Computed values

HCl* dissociation to Cl* and H* on the Mo(110) surface was studied in harmonic transition-state theory on rev-vdW-DF2 (remark: this method missed its lab check on barriers; probably too high; no saddle, as the path falls straight to the products), where its log10 of the forward rate coefficient in s⁻¹ at 200 °C equals 11.7, its log10 of the forward rate coefficient in s⁻¹ at 300 °C equals 12.0, its log10 of the forward rate coefficient in s⁻¹ at 400 °C equals 12.3, its lg(k_rev/s⁻¹) at 300 °C, site-normalised, unit coverages equals -8.1 and its log10 γ at 300 °C, γ = reaction probability per gas-surface collision equals 0.0.

the reaction RuCp(CO)* → Ru(CO)* + (Cp)* on Ru(0001) was studied in harmonic transition-state theory on r2SCAN+rVV10//rev-vdW-DF2 (remark: the same calculation in rev-vdW-DF2 missed its lab check on barriers; close to its periodic image, so may depend on the cell's size; DFT didn't follow the whole path), where its log10 of the forward rate coefficient in s⁻¹ at 200 °C equals 5.5, its log10 of the forward rate coefficient in s⁻¹ at 300 °C equals 6.7, its log10 of the forward rate coefficient in s⁻¹ at 400 °C equals 7.5 and its lg(k_rev/s⁻¹) at 300 °C, site-normalised, unit coverages equals 7.3.